r2SCAN+rVV10 predicts that K2CuNbS4 in Fddd has a formation energy of -1.2 eV/atom. r2SCAN+rVV10 gives zincblende MnSe a density of 4.53 g/cm³, an energy above competing phases of 24 meV/atom and a cohesive energy of 3.99 eV/atom. Measurements on MnSe (Fm-3m) find a density of 5.45 g/cm³ and a cohesive energy of 680 kJ/mol, or 3.52 eV per atom (heats of formation). r²SCAN gives Fe2ReO6 in P4_2/mnm, #136 a largest atomic moment of 3.75 μB, a magnetisation of 0.00 T and a lead of parallel spins over the best other order of -100 meV per magnetic atom. r²SCAN predicts that FeSnGe in P4/mbm, #127 has a calculated band gap of 0.0 eV. r2SCAN+rVV10 gives NaScS2 in R-3m, #166 a volume of 20 Å³/atom. HSE predicts that Ba2BiO2(AsO4) in Amm2, #38 has a calculated band gap of 2.3 eV. r²SCAN gives CaAuSi in P-6m2, #187 a density of 6.89 g/cm³, an energy above competing phases of 32 meV/atom, a cohesive energy of 4.10 eV/atom and a states at Fermi level of 0.36 per eV per atom. r²SCAN predicts that Li7SbSi2O10 in C2/m, #12 has a density of 3.93 g/cm³, an energy above competing phases of 84 meV/atom and a cohesive energy of 4.93 eV/atom.